Formula & Symmetry & Case & Functional & Remark & Result \\
\hline
polar orthorhombic (Pca21) Hf$_{0.5}$Zr$_{0.5}$O$_2$ with Ca on 3.12% of the cation sites and compensating vacancies on 1.56% of the O sites & - & (111) film, -3% biaxial strain, one Zr$_{16}$Hf$_{15}$CaO$_{63}$ SQS & DFT-LDA & not checked against measurements & unit-cell edge length a 5.131 Å; lattice constant b 4.959 Å; c-axis lattice constant 4.995 Å \\
Hf(NMe2)4 adsorbed on hydroxylated monoclinic ZrO2(-111), with 4.5 bridging OH per nm² & - & molecular adsorbate, areal density 0.75 nm⁻² & r2SCAN+rVV10 & a bond of the surface opens & Bader net charge on the adsorbed molecule or its fragments 0.07 e; ΔE$_{vac}$ on adsorption -0.27 eV \\
4H-SiC & P6$_3$mc & nearest-neighbor B$_{Si}$–B$_{Si}$ pair, 4H polytype, charge -1, spin 1/2, on the hexagonal site of Si and the hexagonal site of Si, about C1 symmetry, nucleus: C with 1 B at 1.67 Å and 2 Si at 1.87 Å, with the most spin & DD-PBE0 on HSE06 geometries & - & ¹³C isotropic hyperfine parameter a$_{iso}$ 62.0 MHz; ¹³C anisotropic hyperfine parameter b (A∥ = a + 2b) 51.4 MHz; spin density integrated over the atom's Voronoi cell 0.567 electrons \\
ordered Hf$_{0.5}$Zr$_{0.5}$O$_2$ & Pc & point defect N$_{O}$, polar orthorhombic phase, Hf and Zr in alternate (001) planes, charge 0, spin 1/2, on the O site with 2 Hf and 1 Zr at a mean 2.11 Å, about C1 symmetry, nucleus: N with 2 Hf at 2.10 to 2.18 Å and 1 Zr at 2.20 Å, part of the defect and with the most spin & HSE06 hybrid DFT & this charge is never the stable one & principal component of A(¹⁴N) with the smallest absolute value -17.9 MHz; nitrogen-14 hyperfine interaction tensor eigenvalue with the middle absolute value -18.7 MHz; largest-magnitude principal component of the nitrogen-14 hyperfine interaction 92.3 MHz; core spin-polarisation contribution to the ¹⁴N Fermi contact term -37.4 MHz \\
initially bare amorphous HfO2, after adsorbing 10.0 HF per nm² & - & 1.20 nm² cell & r2SCAN+rVV10 & a rebuilt layer, which a real surface needn't reach; one patch of a glass that a learned potential made & q_O from Bader analysis before modification, averaged over surface O that will bond to 1 added H -1.32 e; mean net atomic charge (Bader) after modification, surface O with 1 added H neighbours -1.29 e; average backbond length to Hf before the modification for surface O bound to 1 of the added H (intact backbonds only) 2.081 Å; mean bond distance from surface O carrying 1 added H to its back-bonded Hf neighbours, intact bonds, after modification 2.188 Å \\
CH2 adsorbed on Si(111), with one H on each top Si atom & - & coverage 0.87 per nm², reacted: CH3 (with H from the surface, on Si) & r2SCAN+rVV10 & - & nonlocal correlation contribution to the adsorption energy (dispersion) -0.10 eV \\
amorphous In-Ga-Zn oxide (In:Ga:Zn = 3:2:1) & - & In atom (neighbours O at 2.05, 2.07, 2.23 and 2.52 Å; nearest metal Ga at 2.96 Å; 2.4 Å from the defect) with the most spin in its sphere at an O vacancy holding one H (charge 0; as H on metal; the missing O was bonded to 2 In, 1 Ga and 1 Zn; nearest metals Ga at 1.9 Å, In at 2.4 Å, Zn at 2.5 Å, In at 2.6 Å and In at 3.6 Å) & r2SCAN meta-GGA & not checked against measurements; a learned potential made the glass; it may ionize in a larger cell; this method's Ga and In couplings were 30 to 70% too small in two measured radicals; the isotropic part lacks core polarization; this form is never the stable one in HSE06 & Fermi contact term for ¹¹⁵In 5119 MHz; principal hyperfine parameter A$_{ii}$ of ¹¹⁵In (smallest in magnitude) 5019 MHz; principal value of A(¹¹⁵In) with the second-largest magnitude 5022 MHz; ¹¹⁵In hyperfine coupling tensor principal component (largest in magnitude) 5315 MHz \\
the reaction WO2I* → WOI* + O* on W(110) & - & - & r2SCAN+rVV10//rev-vdW-DF2 & the same calculation in rev-vdW-DF2 missed its lab check; the saddle has no imaginary mode on a rigid slab & activation barrier relative to the adsorbed reactant 0.35 eV \\